First-principles data

tetragonal YMn2Co2Ga2Ge2 [No. 107] by DFT-r2SCAN -> density 7.22 g/cm³, energy above competing phases 66 meV/atom, cohesive energy 4.08 eV/atom, states at Fermi level 0.40 per eV per atom
orthorhombic ScSi3 [No. 63] by DFT-r2SCAN -> density 3.22 g/cm³, energy above competing phases 113 meV/atom, cohesive energy 4.83 eV/atom, states at Fermi level 0.30 per eV per atom